Calculated properties

Calculations on carbon incorporated on the nitrogen sublattice (site 4 of 4) in GeN₄Si₂ (space group Cc, No. 9) (sublattice concentration 1/16) with PW91 yield a net μ_spin per cell of 1 μB and a highest spin moment of any atom of 0.504 μB. With r2SCAN, we obtain for a neutral phosphorus monovacancy (site 2 of 2) in Al₆NP₅ (space group P31m, No. 157) (36-atom host supercell) (remark: doubtful) a net μ_spin per cell of 0.247 μB and a highest spin moment of any atom of 0.018 μB. Calculations on sulfur incorporated on the iodine sublattice in Cl₂INa₃ (space group P3̄m1, No. 164) (1 in every 4, with +2.4% equibiaxial strain parallel to (0001) in the ordered crystal's frame) with PW91 (remark: doubtful) yield a net μ_spin per cell of 1 μB. Calculations on a neutral germanium monovacancy in beta-Ge₃N₄ (28-atom host supercell) with PBE+D3(BJ) (remark: doubtful) yield a net μ_spin per cell of 4 μB and a highest spin moment of any atom of 0.719 μB. With HSE06, we obtain for Si substituting for In (next to 1 In and 3 Se) in In3GaTeSe3 (space group P3m1) (16.7% Si) (remark: doubtful) a net μ_spin per cell of 0.250 μB and a highest spin moment of any atom of 0.067 μB. With PBEsol, we obtain for a neutral silicon monovacancy (site 9 of 9) in GeSi₉ (space group Cm, No. 8) (30-atom host supercell) a net μ_spin per cell of 0.088 μB and a highest spin moment of any atom of 0.012 μB. With r2SCANh, we obtain for fluorine incorporated on the oxygen sublattice (site 2 of 3) in CrLi₃O₄ (space group Pmn2₁, No. 31) (6.25% F substitution) (remark: doubtful) a net μ_spin per cell of 5 μB. With PBE+D3(BJ), we obtain for antimony incorporated on the molybdenum sublattice (site 2 of 2) in MoS₂Se₂W (space group Pm, No. 6) (sublattice concentration 1/4) (remark: doubtful: the moment doesn't fit the electron count, so bands are partly filled on this k-mesh) a net μ_spin per cell of 0.814 μB and a highest spin moment of any atom of 0.143 μB.